Ir3Te4 [R-3m], +0.8% biaxial strain in the (11-20) plane
functional: r²SCAN
density of states within about 0.2 eV of the Fermi level: 0.890 states/eV per atom
energy relative to the unstrained cell: 0.595 meV/atom
mean in-plane stress, positive in tension: 0.523 GPa

Pd2Ni3In2 [C2/m]
functional: HSE06
density of states within about 0.2 eV of the Fermi level: 0.389 states/eV per atom

VNbWRu3 [P4mm], -0.8% (001) biaxial strain
functional: r²SCAN
density of states within about 0.2 eV of the Fermi level: 0.872 states/eV per atom
energy relative to the unstrained cell: 2.071 meV/atom
mean in-plane stress, positive in tension: -2.535 GPa

VNbCN [C2/m], under 9 GPa pressure
functional: LDA
density of states within about 0.2 eV of the Fermi level: 0.387 states/eV per atom

InSe2 [P-3m1]
functional: PBEsol
density of states within about 0.2 eV of the Fermi level: 0.586 states/eV per atom
mean Fermi velocity: 6.481 10⁵ m/s

NbAu2 [P6/mmm], -4.5% biaxial strain in the (11-20) plane, other dimensions held
functional: HSE06
density of states within about 0.2 eV of the Fermi level: 0.185 states/eV per atom

NbPtAl [P-62m]
functional: r²SCAN
density of states within about 0.2 eV of the Fermi level: 0.675 states/eV per atom

Ru2PtPdNi4 [Pmm2], -1% (010) biaxial strain
functional: r²SCAN
density of states within about 0.2 eV of the Fermi level: 1.617 states/eV per atom
energy relative to the unstrained cell: 2.280 meV/atom
mean in-plane stress, positive in tension: -3.037 GPa

fcc Ir [Fm-3m], +1.5% shear strain between [110] and [001]
functional: SCAN
density of states within about 0.2 eV of the Fermi level: 0.770 states/eV per atom
mean Fermi velocity: 8.978 10⁵ m/s
energy relative to the unstrained cell: 3.037 meV/atom
shear stress: 4.680 GPa

TaIrNi2 [P4/mmm], keeping the TaCoNi2 lattice
functional: PBEsol
density of states within about 0.2 eV of the Fermi level: 0.245 states/eV per atom
mean Fermi velocity: 3.254 10⁵ m/s
shear modulus (Hill average): 181.1 GPa
Young's modulus (Hill average): 474.7 GPa
elastic constant C11: 612.1 GPa
elastic constant C12: 413.4 GPa

Ca2Ir2Al [Immm], +1.5% uniaxial strain along [001]
functional: SCAN+rVV10
density of states within about 0.2 eV of the Fermi level: 0.464 states/eV per atom

ZrRuCoGa [F-43m]
functional: optPBE-vdW
density of states within about 0.2 eV of the Fermi level: 0.161 states/eV per atom
mean Fermi velocity: 3.318 10⁵ m/s
shear modulus (Hill average): 79.56 GPa
Young's modulus (Hill average): 207.7 GPa
elastic constant C11: 281.5 GPa
elastic constant C12: 125.5 GPa

Fe6Ga2Al [C2/m]
functional: PBEsol
density of states within about 0.2 eV of the Fermi level: 0.647 states/eV per atom
spin polarisation near the Fermi level: -34.34 %
largest spin moment on one atom: 2.302 μB

CoPt2Cu [P4/mmm]
functional: r²SCAN
density of states within about 0.2 eV of the Fermi level: 0.671 states/eV per atom
mean Fermi velocity: 4.822 10⁵ m/s
spin polarisation near the Fermi level: -49.48 %
largest spin moment on one atom: 2.202 μB

HfNi7 [P-6m2], +3.6% shear deformation between [1-100] and [0001]
functional: PBEsol
density of states within about 0.2 eV of the Fermi level: 1.538 states/eV per atom
largest spin moment on one atom: 0.323 μB
energy relative to the unstrained cell: 2.886 meV/atom
shear stress: 2.231 GPa

Ge7C [Pmm2], +3% biaxial strain in the (010) plane
functional: GFN1-xTB (tight binding)
density of states within about 0.2 eV of the Fermi level: 0.082 states/eV per atom
energy relative to the unstrained cell: 15.19 meV/atom
mean in-plane stress, positive in tension: 3.613 GPa

Sr2Zn4GeSi3 [P-4m2], +2% (001) biaxial strain
functional: rSCAN
density of states within about 0.2 eV of the Fermi level: 0.226 states/eV per atom

TiNbZn4 [F-43m]
functional: r²SCAN
density of states within about 0.2 eV of the Fermi level: 1.011 states/eV per atom

MoPd4Ag [Pmmm]
functional: optPBE-vdW
density of states within about 0.2 eV of the Fermi level: 0.618 states/eV per atom

TiAl3-type Pd3In
functional: TASK
density of states within about 0.2 eV of the Fermi level: 0.344 states/eV per atom
mean Fermi velocity: 7.578 10⁵ m/s

Sn2GeCuSe4 [Pm]
functional: HSE06
density of states within about 0.2 eV of the Fermi level: 0.303 states/eV per atom

Ca5Mg [C2/m]
functional: PBEsol
density of states within about 0.2 eV of the Fermi level: 1.143 states/eV per atom
shear modulus (Hill average): 8.01 GPa
Young's modulus (Hill average): 21.14 GPa
Poisson's ratio (Hill average): 0.319
longitudinal speed of sound in a polycrystal: 4.250 km/s
transverse speed of sound in a polycrystal: 2.192 km/s

Pd2Sn3 [P6_3/mmc], -4.5% (10-10) biaxial strain
functional: r²SCAN
density of states within about 0.2 eV of the Fermi level: 0.294 states/eV per atom
energy relative to the unstrained cell: 34.43 meV/atom
mean in-plane stress, positive in tension: -5.743 GPa

Rb2AgF5 [P4/mmm], uniaxial ε_[100] = -1.5%, ε⊥ = 0
functional: v2-sregTM
density of states within about 0.2 eV of the Fermi level: 0.627 states/eV per atom